First-principles data

| Crystal | System | Functional | Remark | Result |
|---|---|---|---|---|
| NH2 adlayer on the Mo(110) surface | 1.12 nm² surface supercell | rev-vdW-DF2 | - | E_form per adsorbate (mean, 10.7 nm⁻², reference states NH3(g), H2(g)) -0.90 eV; E_form per adsorbate (mean, 12.5 nm⁻², reference states NH3(g), H2(g)) -0.72 eV; E_form per adsorbate (mean, 14.3 nm⁻², reference states NH3(g), H2(g)) -0.54 eV |
| adlayer of carbon atoms on the Si/Ti-terminated (131) facet of TiSi2 in the C54 structure (unit cell with a < b < c) | 1.11 nm² surface supercell | RPBE//rev-vdW-DF2 | not checked against measurements; the surface itself rearranges | E_form per adsorbate (mean, 0.9 nm⁻², reference states CH4(g), H2(g)) 2.15 eV; E_form per adsorbate (mean, 5.4 nm⁻², reference states CH4(g), H2(g)) 2.22 eV; E_form per adsorbate (mean, 7.2 nm⁻², reference states CH4(g), H2(g)) 2.29 eV; E_form per adsorbate (mean, 12.7 nm⁻², reference states CH4(g), H2(g)) 2.48 eV |
| an adlayer of CH3C on Ru(10-11) | 0.93 nm² cell | RPBE//rev-vdW-DF2 | a forced packing, past saturation | E_form per adsorbate (mean, 11.9 nm⁻², reference states CH4(g), H2(g)) 2.73 eV |